Calculated properties

## amorphous multicomponent oxide with In, Ga and Zn cations in a mole ratio of 3:2:1, Zn atom (bonded to 3 O; to 4 O without the defect; 2.31 Å from the defect) at an O vacancy with one H 2.9 Å away (charge -1; as H on metal; the missing O was bonded to 1 In, 1 Ga and 2 Zn; the metals nearest to the vacant site are Ga at 1.7 Å, In at 1.9 Å, Zn at 2.2 Å, Zn at 2.3 Å and In at 3.6 Å)
r2SCAN results
remark: such values missed their lab check; a learned potential made the glass; it may ionize in a larger cell; metals trap two of the electrons, and in HSE06 such forms are almost never as stable as charge +1
quadrupole coupling C_Q of ⁶⁷Zn: 42.1 MHz
field-gradient asymmetry η: 0.74

## SiO₂(0001) face of α-quartz with a geminal silanol density of 9.7 per nm², reaction O-H* + InMe3 → O-InMe2* + CH4 (first ligand exchange), surface supercell of 1.44 nm²
HSE06-D3(BJ)//r²SCAN+rVV10 results
remark: r2SCAN+rVV10 missed its lab check on barriers
activation barrier (from the adsorbed state): 0.57 eV
transition-state energy (relative to the separated reactants): -0.16 eV
reverse barrier (from the adsorbed products): 1.96 eV
overall barrier (largest rise from any state to a later one, desorption included): 0.57 eV

## hafnon (hafnium orthosilicate), Si–Si defect pair (Si(Hf)–Si(Hf)), most stable configuration of each charge state
HSEsol results
remark: not checked against measurements
lowest principal value of the elastic dipole (positive if it expands the crystal) (charge -2, Fermi level at the valence band top): 13.7 eV
middle principal value of the elastic dipole (positive if it expands the crystal) (charge -2, Fermi level at the valence band top): 15.1 eV
highest principal value of the elastic dipole (positive if it expands the crystal) (charge -2, Fermi level at the valence band top): 24.4 eV

## molybdenum monocarbide in P6̄m2, hexagonal, interstitial F (Fᵢ) diffusion, kick-out path with F replacing lattice C, slowest axis, lying in the (001) plane
r²SCAN+rVV10 + harmonic transition-state theory on rescaled r²SCAN geometries and vibrations results
remark: not checked against measurements; most of the impurity would be trapped at vacancies, so a measured diffusivity would be lower
log10 of the diffusivity in m²/s (100 °C): -42.4
log10 of the diffusivity in m²/s (400 °C): -26.5
log10 of the diffusivity in m²/s (800 °C): -19.1
activation energy of diffusion (Arrhenius slope at 400 °C): 2.64 eV
log10 of the diffusion prefactor D0 in m²/s (400 °C): -6.7

## amorphous In-Zn oxide (In:Zn = 1:3), O atom (bonded to 1 In and 3 Zn at 1.91 to 2.17 Å), defect-free, quenched sample 7
LAK on r²SCAN geometries results
remark: such values missed their lab check; a learned potential made the glass
quadrupole coupling C_Q of ¹⁷O: 1.79 MHz

## a single Nb adatom on monolayer WS2
transition-state theory on PBEsol with r²SCAN+rVV10's prefactor results
remark: the same calculation in r2SCAN+rVV10 missed its lab check on barriers; the adatom is metastable, as it's lower once it enters or rearranges the surface
rate per path of hopping in the easiest direction (25 °C): 0.47 s⁻¹
rate per path of hopping in the easiest direction (100 °C): 230 s⁻¹
rate per path of hopping in the easiest direction (250 °C): 270000 s⁻¹
rate per path of hopping in the easiest direction (400 °C): 1.4e+07 s⁻¹

## aqueous Si-Ge scission with F⁻ as the etching species (SiH₂(GeH₃)-GeH₃ cluster for SiGe), 6 added explicit waters, c(etchant) = 1 mol/L, along the associative path
ωB97M-V/SMD//B3LYP-D4 results
remark: this method missed its lab check
electronic energy of the product complex relative to the separated reactants: -72.4 kJ/mol

## Ga(OH)₂(H₂O)-NH₂ (solvent: water), starting species, no attack yet on the dash-marked bond
B3LYP-D4/C-PCM results
Ga-N distance (bond to the leaving group): 2.020 Å

## substitutional carbon (C_O) with additional hydrogen near the a-Al₂O₃/a-In₃GaZn₂O₈ heterointerface, 2.3 Å from interface 1 on the amorphous In₃GaZn₂O₈ side
r2SCAN results
remark: one site in one model; one charge is only metastable; the passivant doesn't stay bonded at the defect; includes a wider rearrangement of the stack; an unsure charge correction; its depth differs with its charge; the same calculation in HSE06 missed its lab check
transition level above valence band of amorphous In3GaZn2O8 (+5/+4): 3.17 eV

## B1 lead(II) selenide, Pb-site Mo
r²SCAN+rVV10 with HSE06 band edges results
remark: a further charge may be stable; this method missed its lab check
lowest stable charge: 0.00 e

## beta-Si3N4 in P63/m, Hf on Si's site next to a vacancy of N, charge -1, on the N site with 3 Si at 1.73 Å
r2SCAN results
remark: such values missed their lab check; the frozen core may make Si's shifts 10 to 20% too large
initial-state Si 2p binding-energy shift from the perfect crystal (one atom 2.1 Å from the defect's centre, the lower in value of 2 sorts there): -1.63 eV
initial-state Si 2p binding-energy shift from the perfect crystal (one atom 2.1 Å from the defect's centre, the higher in value of 2 sorts there): -1.57 eV
initial-state Si 2p binding-energy shift from the perfect crystal (mean over 2 atoms 3.2 Å from the defect's centre): -0.67 eV
initial-state Si 2p binding-energy shift from the perfect crystal (one atom 3.6 Å from the defect's centre): -0.73 eV

## wurtzite ZnO in P63mc, F on O's site next to Na on Zn's site, charge 0, Cs symmetry, local vibrational mode: the highest of 2, shared by the defect's F and Na, in a phonon gap
HSE06 at r²SCAN's lattice results
remark: its lab check passed, but had no case like this
harmonic wavenumber: 319 cm-1